{"compound": "low-cristobalite SiO₂ (101) facet terminated by single silanols at 4.9/nm²", "system": "Si atom (in C5H14OSbSiTe; bonded to 3 C and Te) of the adsorbed product of the step O-Sb(OEt)2* + Te(SiMe3)2 → O-Sb(OEt)(Te(SiMe3))* + SiMe3(OEt) (earlier: Sb(OEt)3 binds at O-H and loses OEt as EtOH), surface concentration Γ = 0.61 nm⁻²", "method": "r²SCAN ΔSCF on r²SCAN+rVV10 geometries", "remark": "not checked against measurements; the product may have lower forms; less sure, as electrons probably drifted into a level that the hole pulls down", "core-level Si 2p3/2 binding-energy shift (relative to Si bonded to 3 C and Te in gaseous Te(SiMe3)2) [eV]": 0.07, "final-state (screening) part of the Si 2p3/2 shift (relative to Si bonded to 3 C and Te in gaseous Te(SiMe3)2) [eV]": -0.53}
{"compound": "bare NiSi(010), in the setting Pnma, whose b is the shortest axis", "system": "Si atom (in C3H10NSi; bonded to N and 3 C) of reacted SiMe3(NHSiMe3) (split into C3H9Si (on Si) and C3H10NSi (on Si)), coverage 0.44 per nm²", "method": "RPBE ΔSCF on r²SCAN+rVV10 geometries", "remark": "not checked against measurements; the thin slab distorts; the surface is metastable, as it has a lower form; other products may be lower", "core-level Si 2p3/2 binding-energy shift (relative to Si bonded to N and 3 C in gaseous SiMe3(NHSiMe3), after adding the adsorbate-free surface's work function) [eV]": -0.84}
{"compound": "bare, distorted (100) surface of cubic TaN", "system": "Si atom (bonded to H and 3 C) of intact adsorbed SiHMe3, surface concentration Γ = 0.65 nm⁻²", "method": "RPBE ΔSCF on r²SCAN+rVV10 geometries", "remark": "not checked against measurements; the thin slab distorts; the surface is metastable, as it has a lower form; the slab is probably too thin, so it may be 0.4 eV off; at best metastable, as a reacted form is lower; the hole is probably overscreened in this small cell", "core-level Si 2p3/2 binding-energy shift (relative to Si bonded to H and 3 C in gaseous SiHMe3, after adding the adsorbate-free surface's work function) [eV]": -1.02}
{"compound": "clean (0001) surface of β-Si₃N₄", "system": "Si atom (in C6H18N3Si; bonded to H and 3 N, and to N of the surface) of reacted SiH(NMe2)3 (split into C6H18N3Si (on N and Si) and H (on N)), surface concentration Γ = 0.67 nm⁻²", "method": "r²SCAN ΔSCF on r²SCAN+rVV10 geometries", "remark": "not checked against measurements; the surface is metastable, as it has a lower form; other products may be lower", "Si 2p3/2 core-level binding energy shift relative to Si bonded to H and 3 N in SiH(NMe2)3 vapor [eV]": 1.25, "initial-state part of the Si 2p3/2 shift (relative to Si bonded to H and 3 N in gaseous SiH(NMe2)3) [eV]": 2.66, "final-state (screening) part of the Si 2p3/2 shift (relative to Si bonded to H and 3 N in gaseous SiH(NMe2)3) [eV]": -1.41}
{"compound": "amorphous Al₂O₃ surface with OH at an areal density of 7.2 nm⁻²", "system": "Si atom (in a molecule with no bond to the surface; bonded to 3 H and N) of intact adsorbed SiH3(NiPr2), surface concentration Γ = 0.90 nm⁻²", "method": "HSE06 ΔSCF on r²SCAN+rVV10 geometries", "remark": "not checked against measurements; one small patch, and a learned potential made the glass; the surface is metastable, as it has a lower form", "ΔBE(Si 2p3/2) vs. Si bonded to 3 H and N in SiH₃(NiPr₂)(g) [eV]": -0.24}
{"compound": "uncovered (111) face of iridium", "system": "Si atom (bonded to 3 H, and to Ir of the surface) of intact adsorbed SiH3, surface concentration Γ = 0.98 nm⁻²", "method": "PBEsol ΔSCF on r²SCAN+rVV10 geometries", "remark": "not checked against measurements; at best metastable, as a reacted form is lower", "shift in Si 2p3/2 core ionisation energy (binding energy plus adsorbate-free surface work function) relative to silicon attached to 4 H in SiH₄ gas [eV]": -2.60}
{"compound": "Ru(0001), with a quarter layer of O in hcp hollows (2×2)", "system": "Si atom (bonded to 2 F, and to O and Ru of the surface) of intact adsorbed SiF2, coverage 0.99 per nm²", "method": "r²SCAN ΔSCF on r²SCAN+rVV10 geometries", "remark": "not checked against measurements; a bond of the surface opens", "shift in Si 2p3/2 core ionisation energy (binding energy plus adsorbate-free surface work function) relative to silicon attached to 2 F in SiF₂ gas [eV]": -4.06, "initial-state Si 2p3/2 binding energy shift (vs. Si bound to 2 F in gaseous SiF₂, work function of the adsorbate-free surface added) [eV]": -0.17, "final-state (FS) term of the Si 2p3/2 CLS (ref. Si bound to 2 F in SiF₂ gas, adsorbate-free surface WF added) [eV]": -3.89}
{"compound": "hydroxylated m-ZrO₂(1̄11) at a bridging OH coverage of 4.5 nm⁻²", "system": "Si atom (bonded to 2 H and 2 Cl, and to 2 O of the surface) of intact adsorbed SiH2Cl2, surface concentration Γ = 0.75 nm⁻²", "method": "PBEsol ΔSCF on r²SCAN+rVV10 geometries", "remark": "not checked against measurements; at best metastable, as a reacted form is lower; a bond of the surface opens", "EB(Si 2p3/2) − EB(Si 2p3/2, Si bonded to 2 H and 2 Cl in SiH₂Cl₂ gas) [eV]": -2.63}
{"compound": "hydroxylated (1̄11) face of monoclinic-phase HfO₂ bearing 2.3 terminal and 2.3 bridging OH groups per square nanometer", "system": "Si atom (bonded to 2 F, and to O and Hf of the surface) of intact adsorbed SiF2, surface concentration Γ = 0.76 nm⁻²", "method": "r²SCAN ΔSCF on r²SCAN+rVV10 geometries", "remark": "not checked against measurements", "Si 2p3/2 BE shift from Si with 2 bonded F neighbors in SiF₂ vapor [eV]": -3.08, "initial-state Si 2p3/2 chemical shift referenced to Si bonded to 2 F atoms in the free SiF₂ molecule [eV]": -0.65, "Si 2p3/2 core-level shift minus its initial-state part, relative to Si bonded to 2 F in gas-phase SiF₂ [eV]": -2.43}
{"compound": "clean (100) surface of germanium with p(2×2) ordering of buckled dimers", "system": "Si atom (bonded to N and 3 C; one of 2 alike) of intact adsorbed SiMe3(NHSiMe3), surface concentration Γ = 0.78 nm⁻²", "method": "r²SCAN ΔSCF on r²SCAN+rVV10 geometries", "remark": "not checked against measurements", "Si 2p3/2 core-level shift with respect to Si with N and 3 C neighbors in free SiMe3(NHSiMe3) [eV]": 0.23, "initial-state part of the Si 2p3/2 shift (relative to Si bonded to N and 3 C in gaseous SiMe3(NHSiMe3)) [eV]": 1.72, "final-state (screening) part of the Si 2p3/2 shift (relative to Si bonded to N and 3 C in gaseous SiMe3(NHSiMe3)) [eV]": -1.49}
{"compound": "uncovered (111) face of copper", "system": "Si atom (bonded to N and 3 C) of intact adsorbed trimethyl(pyrrolidino)silane, surface concentration Γ = 0.67 nm⁻²", "method": "RPBE ΔSCF on r²SCAN+rVV10 geometries", "remark": "not checked against measurements", "core-level Si 2p3/2 binding-energy shift (relative to Si bonded to N and 3 C in gaseous SiMe3(NC4H8), after adding the adsorbate-free surface's work function) [eV]": -0.20}
{"compound": "hydroxylated β-Ga₂O₃(010) at a terminal OH coverage of 5.8 nm⁻² and a bridging OH coverage of 5.8 nm⁻²", "system": "Si atom (in Cl5Si2; bonded to 3 Cl and Si) of the adsorbed product of the step O-H* + Si2Cl6 → O-Si(SiCl3)Cl2* + HCl (SiCl3 = trichlorosilyl), surface concentration Γ = 0.73 nm⁻²", "method": "PBEsol ΔSCF on r²SCAN+rVV10 geometries", "remark": "not checked against measurements; the product may have lower forms", "BE(Si 2p3/2) − BE(Si 2p3/2, Si bonded to 3 Cl and Si in Si₂Cl₆ gas) [eV]": -1.58}